Calculated properties

1. amorphous Al2O3/bixbyite In2O3(001) heterostructure containing a near-interface Sn_In center with extra H, 0.9 Å into the bixbyite In2O3 from interface 1: HSE (remark: one site in one model; a metastable level; the passivant doesn't stay bonded at the defect; its depth differs with its charge; this method missed its lab check) E(+1/0) − EV in bixbyite In2O3 1.17 eV